DFT (r2SCAN) gives KTaSe3 (Pnma) an enthalpy of formation of -1.10 eV per atom. DFT (r2SCAN) predicts that InAlSeS (C2/c) has an enthalpy of formation of -0.87 eV per atom. Measurements on PbO (P4/nmm) find a formation enthalpy of -51.5 kcal/mol (litharge, 298 K). hybrid DFT (HSE06) gives PbO (P4/nmm) an enthalpy of formation of -1.05 eV per atom. DFT (r2SCAN) predicts that AgCu6O8(010) (Pmn21) has a F adsorption energy (r2SCAN) of 0.59 eV.